We ran r2SCAN on Ti5CrRh4 (110) (No. 123) (4.2 Å slab) and found that its γ_surf is 2.06 J/m².
When the (110) surface of FeCoAl2 (Fm-3m) (10.0 Å film) is calculated with EAM (force field), the γ_surf is 1.32 J/m².
When ScNiSi3 (100) (No. 65) (7.6 Å slab) is calculated with r2SCAN, the γ_surf is 1.61 J/m².
We ran vdW-DF on the (001) surface of CoGa2 (Cmcm) (12.1 Å film) (remark: doubtful: it includes the strain energy of another functional's geometry) and found that its γ_surf is 1.25 J/m².
We ran PET-OMAD-S (machine-learned potential) on Zr6MoRh (100) (No. 139) (4.6 Å slab) and found that its γ_surf is 1.44 J/m².
We ran HSE06 on Ag3SeF2 (010) (No. 71) (10.3 Å slab) (remark: doubtful: it includes the strain energy of another functional's geometry) and found that its γ_surf is 0.18 J/m².
We ran EAM (force field) on ZrAu2Al (110) (No. 225) (7.0 Å slab) and found that its γ_surf is 1.02 J/m².
We ran HSE06 on the (100) surface of ScFeC2 (P4/nmm) (9.9 Å film) (remark: doubtful: it includes the strain energy of another functional's geometry) and found that its γ_surf is 1.62 J/m².
We ran SevenNet-l3i5 (machine-learned potential) on ZrTa2C (100) (No. 65) (9.6 Å slab) and found that its γ_surf is 1.44 J/m².
We ran PBEsol on CuCdGaS3 (010) (No. 8) (3.8 Å slab) and found that its γ_surf is 0.37 J/m².
When the (11-20) surface of Pd2TeSe6 (P-31m) (10.1 Å film) is calculated with r2SCAN, the γ_surf is 0.21 J/m².
We ran PBEsol on the (100) surface of AgHg2AlS4 (I-42m) (14.4 Å film) and found that its γ_surf is 0.40 J/m².